{"compound": "a single Ag adatom on Rh(111)", "method": "PBEsol", "adatom–Rh bond length (shortest) at the lowest-barrier diffusion transition state [Å]": 2.61, "height h at the TS of the most favorable hop, above the top atom of the clean surface [Å]": 2.20, "QTAIM (Bader) charge at the saddle point of the lowest-barrier hop [e]": 0.13, "Hirshfeld spin moment (absolute value) of the diffusing adatom at the top of the lowest hopping barrier [Bohr magnetons]": 0.00}